Computed values

* gas-phase dissociation GaCl2(dmae)⁻ (rearranged) → GaCl(dmae) + Cl⁻, dmae: 2-dimethylaminoethoxo: ωB97M-V//ωB97X-D3(BJ) (remark: not checked against measurements) dissociation energy at 0 K 1.39 eV
* H-terminated Si(100)-(2×1) (one H per dimer atom), cell's unreacted Si-H bonds (7, held in place) around the step Si-H* + BCl3 → Si-BCl2* + HCl, lateral cell size 1.2 nm²: PBEsol Born charges (remark: not checked against measurements; rough, from few k-points) summed infrared intensity of their stretches (before the step, field normal to the surface) 95 km/mol